First-principles data

transition-state theory on optB88-vdW//r²SCAN+rVV10 gives the reaction O-H* + Hf(NMe2)4 → O-Hf(NMe2)3* + HNMe2 (Hf(NMe2)4 = tetrakis(dimethylamido)hafnium) at a full inhibitor layer of FC6H4NH2 (bound by FC6H4NH2 + OH* → C6H5NF* + H2O; 3.3 per nm²), less one molecule per cell, on a-HfO2 with a surface OH coverage of 6.7 per nm² (10 Pa gas pressure, 1.19 nm² cell) (remark: not checked against measurements; one patch of a glass that a learned potential made; with estimated vibrations) a log10 of the net rate per site in s⁻¹ at 150 °C, ignoring competing reactions of 1.4, a log10 of the net rate per site in s⁻¹ at 250 °C, ignoring competing reactions of 0.5 and a log10 of the net rate per site in s⁻¹ at 350 °C, ignoring competing reactions of -0.5.